Calculated properties

At the r²SCAN level, Sc4CoRu3 (space group I4/mmm, No. 139) shows a volume per atom of 16.2 A^3/atom. According to HSE, K8Sr8PbSn7HCl38F (space group P1, No. 1) has a calculated energy gap of 3.97 eV. According to r²SCAN, Ir2PtGe7 (space group I4/mmm, No. 139) has a formation energy from the elements of -0.17 eV/atom. At the r²SCAN level, rock-salt ZrC (space group Fm-3m) shows a crystallographic density Dx of 6.55 g/cm3, an energy above the lowest-energy combination of other phases of -64 meV atom⁻¹, an atomization energy per atom of 7.65 eV/atom and a total density of states (TDOS) at EF of 0.13 per eV per atom. Experiment gives ZrC (Fm-3m) a density of 6.59 g/cm³ (B1 (NaCl)) and a cohesive energy of 7.93 eV per atom (NaCl type). According to r²SCAN, Ti2MnFe (space group Fm-3m, No. 225) has a bulk modulus K of 57 GPa. At the r2SCANh level, In15GeIrSi7O40 (space group P1) shows a calculated energy gap of 1.88 eV. According to r²SCAN, Sc37Si30S7 (space group Amm2, No. 38) has a crystallographic density Dx of 3.24 g/cm3, an energy above the lowest-energy combination of other phases of 45 meV atom⁻¹, an atomization energy per atom of 5.25 eV/atom and a total density of states (TDOS) at EF of 0.50 per eV per atom. According to QSGW with the vertex, Ca2Sb (space group I4/mmm, No. 139) has an Eg (QSGW with vertex corrections) of 0.62 eV and a minimum direct band gap from QSGW with vertex corrections of 0.83 eV. At the G0W0 from r2SCAN (with r2SCAN's spin-orbit coupling added) level, Zn4Be3H4Te5 (space group P1, No. 1) shows a calculated min. direct gap (G0W0, incl. SOC) of 2.93 eV and a calculated difference between the direct and fundamental band gaps (G0W0+SOC) of 0.00 eV. At the r²SCAN level, Pd3Al4 (space group R3, No. 146) (NM calculation) shows a formation energy from the elements of -0.68 eV/atom. According to r2SCAN+rVV10, CdHfN2 (space group R-3m, No. 166) has a crystallographic density Dx of 10.54 g/cm3, an energy above the lowest-energy combination of other phases of 117 meV atom⁻¹ and an atomization energy per atom of 5.43 eV/atom. At the r2SCAN+rVV10 level, In3AsSe3 (space group Pm, No. 6) shows a crystallographic density Dx of 5.34 g/cm3, an energy above the lowest-energy combination of other phases of 18 meV atom⁻¹ and an atomization energy per atom of 3.30 eV/atom. According to band alignment (HSE06, as a correction to r2SCAN), the Ca2DyTaO6(11-20) surface (space group R3, No. 146) (against: GaAs) (remark: a learned potential puts a cut that couldn't be used 0.33 J/m² lower; 4f levels left out) has an E_CBM − E_CBM(GaAs) at the HSE06 level of 2.78 eV, a HSE06 hole injection barrier from GaAs of 2.20 eV and a minimum carrier injection barrier from GaAs at the lowest-energy surface in HSE06 of 2.20 eV. At the vdW-DF3-opt2 level, ZrPtSn (space group F-43m, No. 216) shows a formation energy from the elements of -1.03 eV/atom. At the r²SCAN level, Tl3InSn3O12 (space group P-1, No. 2) shows a formation energy from the elements of -1.39 eV/atom. At the r²SCAN level, mercuric chromate (space group Pmn2_1, No. 31) shows a crystallographic density Dx of 5.97 g/cm3, an energy above the lowest-energy combination of other phases of 12 meV atom⁻¹ and an atomization energy per atom of 3.87 eV/atom. Experiment gives HgCrO4 (monoclinic) a density of 6.06 g/cm³ (298 K). At the r²SCAN level, LiTaWO6 (space group P4_2nm, No. 102) shows a crystallographic density Dx of 7.72 g/cm3, an energy above the lowest-energy combination of other phases of 34 meV atom⁻¹ and an atomization energy per atom of 6.48 eV/atom. According to r²SCAN, Na3Li12MgV15SiO48 (space group P1, No. 1) has a volume per atom of 12.0 A^3/atom. According to r²SCAN, ScRhIr2Au2 (space group C2/m, No. 12) has a formation energy from the elements of -0.41 eV/atom. According to HSE06+D3, Sm2Mg2NiCuBi4 (space group Pmm2, No. 25) (remark: 4f levels left out) has a calculated energy gap of 0.00 eV. At the r2SCAN+rVV10 level, the Pt2B(010) surface (space group Cmcm, No. 63) shows a workfunction of 5.33 eV. According to r²SCAN, CsCl-type TiCo has a crystallographic density Dx of 6.65 g/cm3, an energy above the lowest-energy combination of other phases of -78 meV atom⁻¹, an atomization energy per atom of 5.11 eV/atom and a total density of states (TDOS) at EF of 0.58 per eV per atom. At the DD-r2SCANH with spin-orbit coupling level, RbK2Tl2In2I7 (space group I4/mmm, No. 139) shows a calculated energy gap of 2.94 eV. According to r²SCAN, NbSiO4 (space group I41/amd) has a surface oxygen vacancy formation energy of 5.36 eV.